Simulation summary

BaCdOSe (P63mc), neutral O vacancy, 32-atom cell; DFT-HSE06; largest atomic shift in the host crystal 0.474 Å
RbNa2SbO4 (I222); DFT-PBEsol; mean atomic volume 17.0 Å³/atom
AgIBr2 (C2/m); DFT-PBEsol; E_form -0.35 eV atom⁻¹
2H-NiBaO3(11-20), 5.6 Å film; DFT-HSE06; ionisation energy 5.96 eV
YNi2SiP (I4mm), (100) surface, 5.8 Å film; vdW-DF-cx; density of states N(E) averaged over approximately EF ± 0.2 eV 0.603 states/eV per atom
α-UO3(10-10) (P-3m1), 13.0 Å film; DFT-PBEsol; E_vac − E_CBM 5.62 eV
AuCaSrSi3 (Fmmm), point defect Ag_{Au}, 1 in 4; DFT-r2SCAN; density of states N(E) averaged over approximately EF ± 0.4 eV 0.190 states/eV per atom
Mn2B (I4/mcm); DFT-PBEsol; lattice parameter a 5.011 Å; lattice parameter c 4.061 Å [measured: a = 5.148, c = 4.208 Å (CuAl2 type, X-ray diffraction)]
Sb4Te3 (R-3m), Se substituting for Te (site 1 of 3), 16.7% Se; r2SCAN+D3(BJ); computed highest occupied to lowest unoccupied eigenvalue gap 0.000 eV
SnSi3CGe3 (Pmm2), point defect N_{C}, 1 in 4; DFT (LDA); density of states N(E) averaged over approximately EF ± 0.4 eV 0.166 states/eV per atom
FeRbO6I(11-20) (P312), 5.0 Å film; DFT-PBEsol; computed bandgap 0.43 eV
CoRhSrSi2(100) (I-4m2), 4.0 Å film; DFT-r2SCAN; mean NN distance 2.427 Å; film thickness (nucleus to nucleus) 2.235 Å; minimum atomic pair distance r_min 2.242 Å